Compound, Symmetry, Theory, Remark, Energy of mixing from Sc5Sb4Se and Sc5P4Se in the I4/m structure [meV/atom]
Sc5Sb2P2Se, C2/m, MS0, doubtful: it includes the strain energy of another functional's geometry, 48.79